Computed values

Formula  Space group  Theory  Result
C$_5$H$_4$CdN$_{10}$  P$\bar{1}$  r2SCAN+rVV10  calculated minimum direct energy gap 2.74 eV
Cu$_2$Mg$_2$Ca$_3$P$_4$  P$\bar{3}$m1  DFT-r2SCAN  calculated minimum direct energy gap 1.56 eV
MnGeOSe  P2$_1$/c  DFT-r2SCAN  calculated minimum direct energy gap 1.34 eV
WPb$_2$CaO$_6$  P2$_1$/c  DFT-r2SCAN  calculated minimum direct energy gap 2.39 eV; calculated band-gap energy (incl. SOC) 2.26 eV